Mg₄VN₄ (space group P-43m), (001) plane strained biaxially by -1.2% / r2SCAN+rVV10 / magnetic moment 0.11 μB/atom
NaCl-type TbN / PBE / magnetic moment 3.03 μB/atom [observed: saturation moment per atom = 3.15 μB (0 K)]
Na₂HfVO₄ (space group P4/mmm) / PBEsol / magnetic moment 0.24 μB/atom
Fe₂Pt₃PdNi₂ (space group Pmm2), cell parameters taken from Fe₂Co₃PdNi₂ / WC / magnetic moment 1.08 μB/atom